First-principles data

The band of the P-H stretch of PH bonded to Ga, In and P (one mode per cell) at the reacting site before the step Zn(CH3)2(g) + H* → ZnCH3* + CH4(g) (at a surface P atom; with one H on each dimer) on H-covered (2×2)-In₀.₅Ga₀.₅P(001) (1.3 nm² per periodic cell) was studied in rev-vdW-DF2 (remark: not checked against measurements), where its IR intensity per cell with the field normal to the surface equals 2.5 km/mol.

Within PBEsol ΔSCF on r2SCAN+rVV10 geometries, an N atom (bonded to 2 C and Si, and to Si of the surface; one of 2 alike) of intact adsorbed SiH2(NEt2)2 on pristine p(2×2)-reconstructed Si(100) with buckled dimers (adsorbed at an areal density of 0.42/nm²) (remark: its lab check passed, but had no case like this; partly dissociated, with a bond stretched by over 18%; at best metastable, as a reacted form is lower) is found to have a N 1s core-level binding energy (CLBE, from the surface's pre-adsorption vacuum level, aligned to one measured peak) of 404.06 eV.

Within DD-r2SCAN, a fluorine interstitial defect in bixbyite In₂O₃ (net magnetization 1 μB (q = 0), 0 μB (q = -1)) (remark: the host also self-traps holes; such values missed their lab check) is found to have a vertical optical transition energy for hole ionization at q = 0 of 3.31 eV.

an antipolar Pbca Hf₀.₅Zr₀.₅O₂ (001) slab in vacuum (5 cation layers) (hkl relative to a 10.0 Å × 5.2 Å × 5.1 Å cell, alternating Hf and Zr cation planes, unpassivated) was studied in r2SCAN on r2SCAN+rVV10 geometries (remark: not checked against measurements; it may have no barrier to the lower form; only metastable), where its surface energy γ (mean of both faces) equals 1.88 J/m2, its total energy relative to the bulk m-phase (P21/c) equals 658.1 meV per cation and its unsigned vacuum potential jump ΔV_vac between opposite faces equals 0.00 eV.

An O atom (of a hydroxyl; neighbours Zn at 2.08 Å (which has 3 O), In at 2.15 Å (6 O), In at 2.43 Å (6 O); H at 0.968 Å; 0.97 Å from the defect) at interstitial H (charge -1; as a hydroxyl; nearest metals Zn at 2.5 Å, In at 2.6 Å, In at 2.7 Å, In at 2.7 Å and In at 2.7 Å) in amorphous InGaZnO₄ quenched at 3 K/ps was studied in LAK ΔSCF on r2SCAN geometries (remark: a learned potential made the glass; metals trap two of the electrons, and in HSE06 such forms are almost never as stable as charge +1; includes a lasting rearrangement of the glass; without the cell's charged background, about 0.2 eV higher per unit of positive charge), where its XPS chemical shift ΔEb of the O 1s level relative to its mean in the defect-free film equals 1.63 eV.

Within r2SCAN+rVV10, a surface Hf atom (bonded to 3 O and 4 F, and to O of the adsorbate; 2.1 Å below the adsorbate-free surface's top heavy atom) beside intact adsorbed H2O on fluorinated monoclinic HfO₂(1̄11) surface (18.3 F/nm²) (adsorbed at an areal density of 0.76/nm²) (remark: the surface is metastable, as it has a lower form; a bond of the surface opens) is found to have a min. Hf-O bond distance of 1.96 Å, a length of the longest hafnium–oxygen bond of 2.29 Å, a min. Hf-F bond distance of 2.04 Å, a length of the longest hafnium–fluorine bond of 2.40 Å and a d(Hf–O_ads) of 2.27 Å.

Within optB88-vdW//rev-vdW-DF2, C adatom overlayer on Ir(100) (slab cell with a surface area of 1.19 nm²) (remark: the surface itself rearranges; a forced packing, past saturation) is found to have an average formation energy per adsorbate at a coverage of 15.9 nm⁻², relative to gas-phase CH₄ and H₂ of 2.09 eV.

Within DFT-r2SCAN, cleavage fracture on a (100) plane decorated with Bi_Mo substitutional defects in Mo (Im3̄m) (bismuth sheet concentration 2.52/nm², equivalent to 1 in every 4 primitive planar cells, neutral supercell, split at an interlayer distance of 1.58 Å) (remark: r2SCAN probably overstates the clean faces' magnetism) is found to have an ideal work of separation (rigid, fully separated) of 5.974 J/m2.

Within DFT-r2SCAN, palladium on the gallium site in β-Ga₂O₃ (C2/m) (charge +1, on the Ga site with 6 O at 1.94 to 2.07 Å, atom: O with 2 Ga at 1.86 to 1.97 Å and 1 Pd at 1.99 Å, 2.0 Å from the defect) is found to have a ground-state partial charge on oxygen from Bader analysis of -1.10 e and a Bader charge difference Δq of O (defective minus pristine crystal) of 0.20 e.

Within PBEsol on HSE06 geometries, the cadmium–boron complex (Cd_Ga–B_Ga) in wurtzite GaN (P6₃mc) (charge 0, spin 1/2, about C1 symmetry, nucleus: Ga with 4 N at 1.93 to 2.03 Å, 2.03 Å from the atom with the most spin) (remark: the isotropic part lacks core polarization) is found to have a ⁶⁹Ga isotropic hyperfine coupling of -56.3 MHz and a Ga-69 dipolar hyperfine constant A_dip (A∥ = A_iso + 2A_dip) of 1.94 MHz.

Mn on Al's site in wurtzite AlN (P63mc) (net spin 2 μB at charge +2 and 3 μB at charge +1) was studied in HISS (remark: such values missed their lab check), where its vertical PL energy, conduction band electron captured by the defect at q = +2 equals 4.85 eV, its vertical optical transition energy for electron ionization at q = +1 equals 6.59 eV and its vertical optical transition energy for hole ionization at q = +2 equals 1.77 eV.

Within r2SCAN+rVV10, Sr adatom on free-standing O-doped 1H-WS₂ monolayer (one upper-face S replaced by O) (TS for passing through the sheet) is found to have a shortest strontium–tungsten distance of 2.75 Å and a deformation energy of the sheet of 10.78 eV.

Within DFT-r2SCAN, a Ga atom (bonded to 4 O; 3.63 Å from the defect) at an O vacancy (charge +2; the missing O was bonded to 4 Zn; nearest metals Zn at 2.2 Å, Zn at 2.5 Å, Zn at 2.6 Å, Ga at 3.3 Å and Ga at 3.6 Å) in amorphous In-Ga-Zn oxide (In:Ga:Zn = 1:1:2) (remark: not checked against measurements; a learned potential made the glass; without the cell's charged background, about 0.2 eV higher per unit of positive charge; with the core hole its sign may differ) is found to have an initial-state Ga 1s core-level shift (CLS) from the mean Ga binding energy in the defect-free film of -0.32 eV and an initial-state chemical shift of the Ga 1s XPS binding energy from the same atom's defect-free value of 0.07 eV.

Within r2SCAN with half a core hole, an O atom (neighbours In at 2.05 Å (which has 5 O), In at 2.09 Å (6 O), In at 2.10 Å (4 O); 2.18 Å from the defect) at an O vacancy (charge +2; the missing O was bonded to 4 In; nearest metals In at 2.2 Å, In at 2.4 Å, In at 2.7 Å, In at 2.8 Å and In at 3.5 Å) in amorphous In-Ga-Zn oxide (In:Ga:Zn = 10:1:1) (1 eV broadening, energy scale calibrated to ZnO's measured peak) (remark: such values missed their lab check; a learned potential made the glass) is found to have a X-ray absorption onset E_onset at the O K edge (0.25 Mb criterion) of 530.72 eV, a spectral centroid Ec of the oxygen K-edge absorption in the range 528 to 548 eV of 538.74 eV, a location of the 1st of 4 maxima in the O K-edge absorption cross-section of 532.4 eV, an E_peak (O K-edge XAS, 2nd of 4 peaks) of 538.8 eV, an O K-edge absorption peak energy (3rd of 4 peaks) of 543.6 eV and an oxygen K-edge absorption peak energy (4th of 4 peaks) of 546.6 eV.

Within binary-encounter-Bethe (BEB) theory on G0W0 levels//ωB97X-D3(BJ), gaseous AlMeI (name: iodo(methyl)aluminium) (remark: not checked against measurements) is found to have a total electron impact ionisation cross-section at 8 eV of 0.0234 Å², a total electron impact ionisation cross-section at 10 eV of 0.420 Å², a total electron impact ionisation cross-section at 12 eV of 1.77 Å², a total electron impact ionisation cross-section at 15 eV of 3.94 Å², a total electron impact ionisation cross-section at 20 eV of 7.13 Å² and a total electron impact ionisation cross-section at 30 eV of 10.7 Å².

Within HSE06-D3(BJ)//r2SCAN+rVV10 with a ωB97M-V cluster correction, the etch step (*NH)SiF3 + H2O(g) → *NH2 + SiF3(OH)(g) (H2O breaking the last Si-N back bond) on α-cristobalite SiO2(101) with 4.9 single silanols per nm² (1.63 nm² cell) (remark: r2SCAN+rVV10 missed its lab check on barriers; the reference surface relaxed to a lower form) is found to have a relative TS energy (separated reactants = 0) of 0.80 eV.